At the rev-vdW-DF2 level, CH$_{3}$C(CH$_{2}$)NCH/CoSi$_{2}$(111) (Si-terminated) shows a shortest C-Si distance (adsorbate C, surface Si) of 1.91 Å, a shortest C-Co distance (adsorbate C, surface Co) of 2.20 Å, a length of the longest C-N bond within the adsorbed species of 1.35 Å and a r(C–C) within the adsorbate of 1.50 Å.

According to rev-vdW-DF2, adsorbed CHNH on the Si termination of C49-TiSi$_{2}$(021) (indexed with a < c < b) has a shortest C-Si distance (adsorbate C, surface Si) of 1.87 Å, a shortest N-Ti distance (adsorbate N, surface Ti) of 2.14 Å, a C–H bond length in the adsorbate of 1.10 Å, a C–N bond length in the adsorbate of 1.30 Å and a N–H bond length in the adsorbate of 1.03 Å.